Compound & Space group & System & Method & Remark & Result \\
\hline
Si(111), with one CH3 on each top Si atom & - & etch step (*Si)3Si(CH3) + HF(g) → (*Si)2SiF(CH3) + *SiH (HF breaking the Si-Si back bond), 1.15 nm² cell & r2SCAN+rVV10 & not checked against measurements & reactant adsorption energy (negative if bound) -0.16 eV; ΔE$_{rxn}$ from isolated reactants to product 0.08 eV \\
wurtzite GaN with 8.33% Zn and 8.33% Si on the cation sublattice & - & (0001)-oriented film at +2% biaxial strain, single Ga$_{40}$Zn$_{4}$Si$_{4}$N$_{48}$ special quasirandom structure & r2SCAN+rVV10 & - & average Bader charge of Ga 1.66 e; average Bader charge of Zn 1.12 e; average Bader charge of Si 3.12 e; average Bader charge of N -1.74 e \\
clean Ir(111) & - & Sn atom (in C6H18N3Sn; bonded to 3 N, and to Ir of the surface) of reacted Sn(NMe2)4 (split into C6H18N3Sn (on Ir) and C2H6N (on Ir)), areal coverage of 0.98 per square nanometer & r2SCAN ΔSCF on r2SCAN+rVV10 geometries & not checked against measurements; other products may be lower & core-level Sn 3d5/2 binding-energy shift (relative to Sn bonded to 4 N in gaseous Sn(NMe2)4, after adding the adsorbate-free surface's work function) -0.15 eV; initial-state part of the Sn 3d5/2 shift (relative to Sn bonded to 4 N in gaseous Sn(NMe2)4, after adding the adsorbate-free surface's work function) 2.14 eV; final-state (screening) part of the Sn 3d5/2 shift (relative to Sn bonded to 4 N in gaseous Sn(NMe2)4, after adding the adsorbate-free surface's work function) -2.29 eV \\
gas-phase oxidative addition of Si$_{2}$H$_{6}$ to Ru(tmm)(CO)$_{2}$ to give Ru(SiH$_{3}$)$_{2}$(tmm)(CO)$_{2}$ & - & tmm: trimethylenemethane & ωB97X-D3(BJ) & the bond is only partly broken in the product & distance between the formerly bonded Si atoms in the product 2.75 angstrom; Mayer bond order of the broken Si–Si bond in the product 0.32; Ru–Si internuclear separation for the product's new bond 2.44 angstrom; Hirshfeld charge on Ru in the product 0.26 e \\
wurtzite AlN & - & (0001) film at +1% biaxial strain & r2SCAN+rVV10 & this method missed its lab check & k_t² 8.9 % \\
amorphous InGaZnO_x (In/Ga/Zn molar ratio 1/3/6) & - & O atom (neighbours Ga at 1.86 Å (which has 3 O), Zn at 2.02 Å (4 O), Zn at 2.10 Å (4 O), Zn at 2.16 Å (5 O); 3.2 Å from the defect) at an O vacancy (charge +1; the missing O was bonded to 1 Ga and 2 Zn; nearest metals Zn at 1.6 Å, Ga at 1.8 Å, Zn at 2.4 Å, Zn at 2.6 Å and Ga at 2.8 Å) & r²SCAN & not checked against measurements; a learned potential made the glass; this form is never the stable one in HSE06 & one-third of the trace of the ¹⁷O hyperfine tensor -27.9 MHz; ¹⁷O hyperfine principal value (smallest in magnitude) -16.3 MHz; intermediate-magnitude principal value of the ¹⁷O hyperfine tensor -16.5 MHz; largest-magnitude principal value of the ¹⁷O hyperfine tensor -51.1 MHz \\
a-SiO$_{2}$ slab with 4.1 surface OH per nm² & - & tetrakis(dimethylamido)hafnium adsorbed on a full inhibitor layer of (3-aminopropyl)triethoxysilane (bound by APTES + H* → SiC7H18NO2* + C2H6O; 1.4 per nm²), lateral cell area: 1.45 nm² & r2SCAN+rVV10 & one patch of a glass that a learned potential made; the slab has a lower form & smallest separation between an Hf atom of the molecule and an H atom of an inhibitor 3.36 angstrom; precursor Hf height above the top non-hydrogen atom of the undisturbed layer 1.5 angstrom; net charge of the adsorbed molecule by Bader charge analysis 0.03 e \\
Al$_{3}$Sc & Pm-3m & Mo replacing Sc at an intrinsic superlattice stacking fault with (111) fault plane, rigid-body shift (1/3)[-1-12] & r²SCAN & not checked against measurements & segregation energy at the site closest to the fault plane (negative = bound) -0.195 eV; change in fault energy per 1% of sites, estimated for a dilute random solid solution -1.3 mJ/m² \\
a-Al$_{2}$O$_{3}$ slab with 7.2 surface OH per nm² & - & reaction GeH4 → GeH3* + H*, lateral cell area: 1.11 nm² & ωB97M-V//r2SCAN+rVV10 & r2SCAN+rVV10 missed its lab check on barriers; one patch of a glass that a learned potential made; the slab has a lower form & transition-state energy relative to the separated reactants 1.06 eV \\
HiPr-amd adsorbed on Al/Ni-terminated NiAl(110) & - & HiPr-amd: N,N'-diisopropylacetamidine & optB88-vdW//rev-vdW-DF2 & the same calculation in rev-vdW-DF2 missed its lab check on binding energies & harmonic Gibbs free energy of adsorption at 10 Pa and 200 °C -0.08 eV; harmonic Gibbs free energy of adsorption at 10 Pa and 300 °C 0.22 eV; harmonic Gibbs free energy of adsorption at 10 Pa and 400 °C 0.51 eV \\
clean Cu(111) & - & Cl atom (bonded to Ta) of intact adsorbed TaCl5, areal coverage of 1.14 per square nanometer & r2SCAN on r2SCAN+rVV10 geometries & - & Bader atomic charge q(Cl) in the electronic ground state -0.51 e \\
reaction MoHCp2* → MoCp2* + H* on Si-terminated tetragonal MoSi2(112) & - & - & optB88-vdW//rev-vdW-DF2 & this method puts whole depositions too far uphill & reaction energy at infinite separation of the adsorbed species -0.42 eV \\
aqueous conversion of [Fe(C6H5N3)(H2O)5]³⁺ (octahedral, sextet, ligand bound by 1 ring N, protonated at ring N) to [Fe(C6H5N3)(H2O)6]³⁺ (capped trigonal prismatic, sextet, ligand bound by 1 ring N, protonated at ring N) & - & balanced by liquid water; ligand, in any protonation state: benzotriazole & ωB97M-V/SMD//B3LYP-D4 with no outer waters & not checked against measurements & standard ΔG at 25 °C 36.0 kJ mol⁻¹ \\
non-crystalline In-Zn oxide of metal composition In:Zn = 1:1 & - & Zn atom (bonded to 4 O; 2.05 Å from the defect) at an O vacancy (charge +2; the missing O was bonded to 2 In and 2 Zn; nearest metals Zn at 2.1 Å, In at 2.3 Å, In at 2.5 Å, Zn at 3.0 Å and Zn at 3.1 Å) & LAK on r2SCAN geometries & such values missed their lab check; a learned potential made the glass & C_Q (e²qQ/h) of ⁶⁷Zn -17.3 MHz \\
clean Si-Co-Si trilayer-terminated CoSi$_{2}$(111) & - & C atom (bonded to 3 H and C; one of 4 alike) of intact adsorbed Zr(NEtMe)4, areal coverage of 0.91 per square nanometer & PBEsol ΔSCF on r2SCAN+rVV10 geometries & its lab check passed, but had no case like this & Fermi-referenced C 1s XPS binding energy calibrated to a single measured peak 285.06 eV \\
bare Si(001)-(2×1) surface, biaxial strain −3.0% & - & reaction Sn (adatom) + Si (top layer) → Sn (top layer) + Si (adatom) (an adatom's exchange into the top layer), 2.22 nm² slab cell & transition-state theory on r2SCAN+rVV10 & not checked against measurements & log10[k(400 °C)/s⁻¹] 1.1; log10[k(600 °C)/s⁻¹] 3.7; log10[k(800 °C)/s⁻¹] 5.4; log10[k(1000 °C)/s⁻¹] 6.6 \\
amorphous InGaZnO$_{4}$ surface with OH at an areal density of 6.9 nm⁻² & - & Cl atom (in Cl4Ta; bonded to Ta, and to In of the surface) of reacted TaCl5 (split into Cl4Ta (on In and O) and Cl (on Ga)), areal coverage of 0.86 per square nanometer & PBEsol ΔSCF on r2SCAN+rVV10 geometries & its lab check passed, but had no case like this; one small patch, and a learned potential made the glass; the surface is metastable, as it has a lower form; other products may be lower & chlorine 2p3/2 ionisation energy referred to the adsorbate-free surface's vacuum level after calibration against a single measured line 203.36 eV \\
step in which adsorbed CH$_{3}$C(CH$_{2}$)N and adsorbed O react to give adsorbed CH$_{3}$C(CH)N and adsorbed OH on Mo(111) & - & - & RPBE//rev-vdW-DF2 & not checked against measurements & reaction energy at infinite separation of the adsorbed species -0.22 eV \\
bimolecular gas-phase abstraction step SiH$_{3}$ + MoBr$_{4}$ → SiH$_{3}$Br + MoBr$_{3}$ & - & - & ωB97M-V//ωB97X-D3(BJ) & this method missed its lab check on activation energies & H(TS) − H(separated reactants) at 298 K on the quartet path -68.5 kJ mol⁻¹ \\
hydroxylated monoclinic HfO2(-111), with 2.3 terminal OH and 2.3 bridging OH per nm² & - & band of the Hf-O stretch of OH bonded to Hf (mixed with the torsion of OH bonded to Hf; one mode per cell) at the reacting site before the step OH* + EtSH → SEt* + H2O, 1.3 nm² cell & r2SCAN+rVV10 & such values missed their lab check in r2SCAN+rVV10 & harmonic frequency ω 536 1/cm \\
bare Ru(0001) & - & bis(diethylamino)silane adsorbed, 1.57 nm² cell, gas at 10 Pa & transition-state theory on rev-vdW-DF2//r2SCAN+rVV10 & this method missed its lab check on desorption & log10 of the equilibrium site occupancy (fraction of sites) by the intact molecule at 250 °C, neglecting reactions -3.0 \\
Ge & Fd-3m & stretched along [111], otherwise unconstrained & r²SCAN & - & true stress in tension at 1% strain 1.52 GPa; true stress in tension at 2.5% strain 3.68 GPa; true stress in tension at 5% strain 6.80 GPa; true stress in tension at 7.5% strain 9.53 GPa; true stress in tension at 10% strain 11.7 GPa; true stress in tension at 12.5% strain 13.3 GPa \\
an isolated pair of neutral Co and Ru atoms & - & lowest electronic state found, relative to the separate atoms & scalar-relativistic LDA & not checked against measurements & interaction potential at an internuclear distance of 0.3 Å 7643.3 eV; interaction potential at an internuclear distance of 0.35 Å 5126.8 eV; interaction potential at an internuclear distance of 0.4 Å 3557.0 eV; interaction potential at an internuclear distance of 0.45 Å 2533.6 eV; interaction potential at an internuclear distance of 0.5 Å 1856.2 eV; interaction potential at an internuclear distance of 0.6 Å 1000.2 eV \\
the reaction AlHCl* → AlH* + Cl* on Al/Rh-terminated RhAl(110) & - & - & rev-vdW-DF2 & this method puts whole depositions too far uphill; a bond is so stretched that an adsorbate may be little more than its pieces & reaction energy at infinite separation of the adsorbed species 0.67 eV \\
fcc Rh(111)/Ir(111) bimetal junction with fcc Ir & - & the lowest in energy of 3 small samples, listed from the bottom up, strained by up to 0.6%, close-packed rows parallel, with about 50% of the atoms exchanged at random between the two interfacial planes & r²SCAN & this method missed its lab check; the mixing is imposed, and needn't be stable; it has moments that may be an artifact & work of adhesion between Rh (bottom) and Ir (top), including the demixing energy 4.92 J m⁻² \\
amorphous oxide of tin and zinc, metal atomic ratio 1:1 & - & - & HSE & a learned potential made the glass; not checked against measurements & Sn-projected weight of the highest occupied molecular orbital (HOMO) 1 %; Zn-projected weight of the highest occupied molecular orbital (HOMO) 13 %; O-projected weight of the highest occupied molecular orbital (HOMO) 85 % \\
gas-phase reaction SiCpCl3 → SiCpCl2 + Cl & - & - & a collision-limit estimate on ωB97M-V//PBE0-D3(BJ) & not checked against measurements & log10 of an upper bound on the high-pressure rate constant in s⁻¹ at 200 °C -34.7; log10 of an upper bound on the high-pressure rate constant in s⁻¹ at 300 °C -25.6; log10 of an upper bound on the high-pressure rate constant in s⁻¹ at 400 °C -19.3 \\
bond-breaking attack of water aided by F⁻ on the Si–Si bond of the Si model cluster Si(SiH$_{3}$)F$_{2}$-SiH$_{3}$ in aqueous solution & - & plus 3 explicit H2O, etchant conc. 1 M, proceeding associatively & ωB97M-V/C-PCM//B3LYP-D4 & this method missed its lab check; the change with temperature is unreliable & log10 of the Eyring rate constant per bond (s⁻¹) at 80 °C and 1 M etchant 3.4 \\
Pca2_1 Hf$_{0.5}$Zr$_{0.5}$O$_{2}$ (111) slab in vacuum (5 cation layers) & - & polar axis c, Hf and Zr in alternate planes, with 1 × (O²⁻ added on the positive face and O²⁻ taken off on the negative face) per 45 Å² cell & one-shot HSE06 on r2SCAN+rVV10 orbitals and geometries & not checked against measurements; it may have no barrier to the lower form; only metastable; the k-mesh can miss a band edge & ionization energy at the positive polar face 8.51 eV; ionization energy of the negative polar surface 5.56 eV; depth of the conduction band minimum below the vacuum level of the positive polar face 4.52 eV; EA of the negatively polarized surface 1.57 eV; calculated VBM–CBM gap (counting any surface states) 4.0 eV \\
clean TiN(100) surface & - & I atom (bonded to Ti of the surface; one of 2 alike) of intact adsorbed SiH2I2, areal coverage of 0.86 per square nanometer & RPBE ΔSCF on r2SCAN+rVV10 geometries & not checked against measurements; partly dissociated, with a bond stretched by over 18% & ΔE$_{B}$(I 3d5/2) relative to Si-bonded I in SiH$_{2}$I$_{2}$ gas with the surface's pre-adsorption work function added -4.54 eV \\
perovskite SrTiO$_{3}$ with 1 Ti replaced by Hf in a supercell of 4 formula units & - & (001) epilayer lattice-locked to LaNiO$_{3}$, P4 symmetry, pseudocubic axes ordered a ≤ b, one domain, strain held constant at 0 K & GGA-PBEsol & the same calculation in r2SCAN+rVV10 missed its lab check; for one orientation of the dopants; the cell is polar, so this may be a frozen ferroelectric's response; omits the quantum motion that keeps real SrTiO3 non-polar & average static dielectric constant 52.9; static out-of-plane permittivity 42.1; static ε$_{r}$ (E ∥ a) 58.3; total (electronic + ionic) dielectric constant along b 58.3; static dielectric tensor component ε$_{cc}$ 42.1 \\
reaction Si2Cl6* → 2 SiCl3* on Si-terminated C49-TiSi2(021) (axes a < c < b) & - & - & harmonic transition-state theory on rev-vdW-DF2 & this method missed its lab check on barriers; only an estimate, as no saddle converged; further bonds break past the saddle & log10 of the rate constant of the forward reaction in s⁻¹ at 200 °C 4.3; log10 of the rate constant of the forward reaction in s⁻¹ at 300 °C 5.6; log10 of the rate constant of the forward reaction in s⁻¹ at 400 °C 6.6; log10 k$_{b}$ (s⁻¹ per site, unit coverages) at 300 °C -5.3; log10 of the reactive sticking coefficient at 300 °C -7.6 \\